DFT results

ωB97M-V/SMD//B3LYP-D4 gives the first transition state in the aqueous cleavage of the Si-O bond of SiF3-OSiF3 (a cluster model of SiO2) by HF (3 further explicit waters, etchant at 1 mol/L, associative path; at this point: Si-F forms and 2 H transfers) a Si-O Wiberg bond order (bond to the leaving group) of 0.71, an intrinsic atomic orbital charge on the central Si of 2.12 e, an intrinsic atomic orbital charge on the leaving O of -1.01 e and a Si-F Wiberg bond order (forming bond) of 0.15.

ωB97M-V/SMD//B3LYP-D4 predicts that the intermediate in the aqueous cleavage of the Si-O bond of Si(CH3)(OH)2-OSiH3 (a cluster model of a low-k organosilicate) by water (helped by ethylenediamine) (3 further explicit waters, etchant at 1 mol/L, associative path; at this point: adduct) has a Si-O Wiberg bond order (bond to the leaving group) of 0.52, an intrinsic atomic orbital charge on the central Si of 1.75 e and an intrinsic atomic orbital charge on the leaving O of -1.05 e.

ωB97M-V/SMD//B3LYP-D4 gives the first transition state in the aqueous cleavage of the Si-O bond of Si(CH3)2F-OSiH3 (a cluster model of a low-k organosilicate) by OH⁻ (3 further explicit waters, etchant at 1 mol/L, associative path; at this point: Si-O forms) a Si-O Wiberg bond order (bond to the leaving group) of 0.74, an intrinsic atomic orbital charge on the central Si of 1.77 e, an intrinsic atomic orbital charge on the leaving O of -1.01 e and a Si-O Wiberg bond order (forming bond) of 0.06.

ωB97M-V/SMD//B3LYP-D4 gives the second intermediate in the aqueous cleavage of the Si-O bond of Si(OH)2F-OSi(OH)3 (a cluster model of SiO2) by HF2⁻ with NH4⁺ (3 further explicit waters, etchant at 1 mol/L, its parts already together, associative path; at this point: adduct) a Si-O Wiberg bond order (bond to the leaving group) of 0.37, an intrinsic atomic orbital charge on the central Si of 1.98 e and an intrinsic atomic orbital charge on the leaving O of -0.88 e.

ωB97M-V/SMD//B3LYP-D4 gives the second transition state in the aqueous cleavage of the Si-O bond of SiF3-OAs(OH)2 (a cluster model of arsenic-doped oxide) by HF2⁻ (3 further explicit waters, etchant at 1 mol/L, associative path; at this point: Si-F forms and H transfer) a Si-O Wiberg bond order (bond to the leaving group) of 0.67, an intrinsic atomic orbital charge on the central Si of 1.98 e, an intrinsic atomic orbital charge on the leaving O of -0.97 e and a Si-F Wiberg bond order (forming bond) of 0.13.

ωB97M-V/SMD//B3LYP-D4 gives the intermediate in the aqueous cleavage of the Si-O bond of Si((CH2)3NH2)(OH)2-OSiH3 (a cluster model of a low-k film or a silane's monolayer) by F⁻ (3 further explicit waters, etchant at 1 mol/L, associative path; at this point: adduct) a Si-O Wiberg bond order (bond to the leaving group) of 0.53, an intrinsic atomic orbital charge on the central Si of 1.78 e, an intrinsic atomic orbital charge on the leaving O of -1.02 e and a Si-F Wiberg bond order (new bond) of 0.40.

ωB97M-V/SMD//B3LYP-D4 gives the second activated complex formed as HF splits the silicon–oxygen bond of Si(OH)$_{3}$-OSi(OSiH$_{3}$)$_{3}$ (a cluster mimicking SiO$_{2}$) in aqueous solution (3 further explicit waters, etchant at 1 mol/L, associative path; at this point: H transfer) a Si-O Wiberg bond order (bond to the leaving group) of 0.64, an intrinsic atomic orbital charge on the central Si of 1.91 e and an intrinsic atomic orbital charge on the leaving O of -1.01 e.

ωB97M-V/SMD//B3LYP-D4 gives the second intermediate in the aqueous cleavage of the Si-O bond of Si(OH)3-OH by HF (3 further explicit waters, etchant at 1 mol/L, associative path; at this point: adduct) a Si-O Wiberg bond order (bond to the leaving group) of 0.41, an intrinsic atomic orbital charge on the central Si of 1.93 e, an intrinsic atomic orbital charge on the leaving O of -0.72 e and a Si-F Wiberg bond order (new bond) of 0.51.

ωB97M-V/SMD//B3LYP-D4 predicts that the first intermediate in the aqueous cleavage of the Si-O bond of Si(NH2)3-OSiH3 (a cluster model of silicon oxynitride) by H3PO4 (3 further explicit waters, etchant at 1 mol/L, associative path; at this point: adduct) has a Si-O Wiberg bond order (bond to the leaving group) of 0.68, an intrinsic atomic orbital charge on the central Si of 1.77 e and an intrinsic atomic orbital charge on the leaving O of -1.02 e.

ωB97M-V/SMD//B3LYP-D4 gives the first intermediate in the aqueous cleavage of the Si-O bond of Si(OH)2-O in the ring Si(OH)2O(SiH2O)2 (a cluster model of strained SiO2) by water (helped by H3PO4) (3 further explicit waters, etchant at 1 mol/L, associative path; at this point: adduct) a Si-O Wiberg bond order (bond to the leaving group) of 0.68, an intrinsic atomic orbital charge on the central Si of 1.88 e and an intrinsic atomic orbital charge on the leaving O of -1.02 e.

ωB97M-V/SMD//B3LYP-D4 predicts that the fourth transition state in the aqueous cleavage of the Si-O bond of Si(NH2)(OH)2-OSiH3 (a cluster model of silicon oxynitride) by water (helped by H3PO4) (3 further explicit waters, etchant at 1 mol/L, associative path; at this point: Si-O breaks) has a Si-O Wiberg bond order (bond to the leaving group) of 0.20, an intrinsic atomic orbital charge on the central Si of 1.90 e and an intrinsic atomic orbital charge on the leaving O of -0.88 e.

ωB97M-V/SMD//B3LYP-D4 gives the second intermediate in the aqueous cleavage of the Si-O bond of Si(OSiH3)3-OH (a cluster model of SiO2) by H3PO4 (3 further explicit waters, etchant at 1 mol/L, associative path; at this point: adduct) a Si-O Wiberg bond order (bond to the leaving group) of 0.34, an intrinsic atomic orbital charge on the central Si of 1.88 e and an intrinsic atomic orbital charge on the leaving O of -0.69 e.

ωB97M-V/SMD//B3LYP-D4 gives the second transition state in the aqueous cleavage of the Si-O bond of Si(CH3)3-OSi(OH)3 (a cluster model of a silylated oxide or low-k film) by F⁻ with NH4⁺ (3 further explicit waters, etchant at 1 mol/L, its parts already together, associative path; at this point: Si-O breaks) a Si-O Wiberg bond order (bond to the leaving group) of 0.20, an intrinsic atomic orbital charge on the central Si of 1.60 e and an intrinsic atomic orbital charge on the leaving O of -1.05 e.

ωB97M-V/SMD//B3LYP-D4 gives the first intermediate in the aqueous cleavage of the Si-O bond of Si(OH)F2-OSiH3 (a cluster model of SiO2) by HF2⁻ (3 further explicit waters, etchant at 1 mol/L, associative path; at this point: adduct) a Si-O Wiberg bond order (bond to the leaving group) of 0.65, an intrinsic atomic orbital charge on the central Si of 1.99 e and an intrinsic atomic orbital charge on the leaving O of -1.01 e.

ωB97M-V/SMD//B3LYP-D4 gives the first intermediate in the aqueous cleavage of the Si-O bond of Si(OH)2F-OH by HF2⁻ (3 further explicit waters, etchant at 1 mol/L, associative path; at this point: adduct) a Si-O Wiberg bond order (bond to the leaving group) of 0.67, an intrinsic atomic orbital charge on the central Si of 1.95 e and an intrinsic atomic orbital charge on the leaving O of -0.89 e.

ωB97M-V/SMD//B3LYP-D4 predicts that the second transition state in the aqueous cleavage of the Si-O bond of Si(NHSiH3)(OSiH3)(OH)-OSiH3 (a cluster model of silicon oxynitride) by HF (3 further explicit waters, etchant at 1 mol/L, associative path; at this point: H transfer) has a Si-O Wiberg bond order (bond to the leaving group) of 0.66, an intrinsic atomic orbital charge on the central Si of 1.86 e and an intrinsic atomic orbital charge on the leaving O of -1.01 e.